Calculated properties

NiAlP (F4̄3m) | r2SCAN meta-GGA | volume: 13 Å³/atom